Task: estimate the vdW-DF-C09 result for monoclinic FeNb2S6 (#8) (remark: doubtful).
Answer: harmonic mean of the directional hole effective masses 2.067 m_0

Task: estimate the r²SCAN+D3(BJ) result for C12H12N2S2 (P-1) (at 3 GPa).
Answer: harmonic mean of the directional hole effective masses 1.459 m_0

Q: What does PBEsol+D3(BJ) give for monoclinic MgCu2SiTe3S (#7) (remark: doubtful)?
A: The harmonic mean of the directional hole effective masses is 0.421 m_0.

Task: estimate the DFT (LDA) result for cubic BaTiO3 (Pm-3m) (remark: doubtful).
Answer: harmonic mean of the directional hole effective masses 1.118 m_0

Task: estimate the r²SCAN+rVV10 result for C22H12S4 (P-1) (at 3 GPa) (remark: doubtful).
Answer: harmonic mean of the directional hole effective masses 3.440 m_0

Task: estimate the DFT-r2SCAN result for Na2ZnMnCl6 (R3) (remark: doubtful).
Answer: harmonic mean of the directional hole effective masses 1.323 m_0

Task: estimate the revTPSS result for tetragonal Ba2AgSbO6 (#87) (+2.4% strain applied along the [001] axis) (remark: doubtful).
Answer: harmonic mean of the directional hole effective masses 2.116 m_0

Task: estimate the rev-vdW-DF2 result for triclinic SnTeS4 (#2) ((100) plane strained biaxially by +0.5%).
Answer: harmonic mean of the directional hole effective masses 0.958 m_0, E_strain 0.183 meV atom⁻¹ and half-trace of the in-plane stress tensor (compression negative) 0.331 GPa

Task: estimate the HSE06+D3 result for monoclinic CHN5O3 (#9) (-2.4% strain applied along the [001] axis) (remark: doubtful).
Answer: harmonic mean of the directional hole effective masses 4.639 m_0

Task: estimate the EV93 result for hexagonal Sc2CuAgO4 (#187) (remark: doubtful).
Answer: harmonic mean of the directional hole effective masses 5.732 m_0

Q: What does mBEEF give for Ag2MnSnS4 (I-4)?
A: The harmonic mean of the directional hole effective masses is 0.636 m_0 and the maximum site-projected spin moment is 4.305 Bohr magnetons.

Q: What does r²SCAN+rVV10 give for triclinic PtSe5SF2 (#1) (in the unit cell of NiSe5SF2)?
A: The harmonic mean of the directional hole effective masses is 0.806 m_0.